## W3MoSe8 in Pmm2, -1.5% biaxial strain in the (010) plane
GFN1-xTB (tight binding) results
remark: doubtful: it relaxed to a cell whose proportions differ from the given one's by over 8%
electron band mass: 0.58 m₀

## Sn₄Li₉ in P6₃/mmc, biaxially strained by -0.8% in the (0001) plane
DFT (PBE) results
density of states within about 0.4 eV of the Fermi energy: 0.237 states/eV per atom
strain-induced change in total energy: 0.848 meV/atom
mean biaxial stress (tension positive): -0.686 GPa

## Sn3GeO8 in Pmmm, -1.5% biaxial strain in the (001) plane, other dimensions held
DFT (PBEsol) results
average nearest-neighbor distance: 1.973 Å
shortest center-to-vertex distance in the Ge coordination polyhedron: 1.902 Å
maximum first-shell Ge–neighbour separation r_max: 1.969 Å

## SrPbZr2O6 in P4/mmm
r2SCAN meta-GGA results
density ρ: 6.633 g cm⁻³
average nearest-neighbor distance: 2.245 Å
cell parameter a: 4.155 Å
lattice constant c: 8.314 Å
average distance from the Zr site to its 6 nearest neighbors: 2.078 Å